adsorbate-free monoclinic ZrO2(-111) surface, ordered monolayer of the phosphonic acid C12H11O3P (R-PO(OH)2 → RPO3H* + H*, R = biphenyl-4-yl, H* on a surface anion), 4.51 molecules/nm², 2 per cell
functional: BEEF-vdW on rev-vdW-DF2 geometries
remark: this kind of calculation missed its lab check; such changes were mostly too negative; a proton has passed between the heads, so the equation gives their average form
ΔWF upon coating (vacuum-level offset, band bending not included): -1.25 eV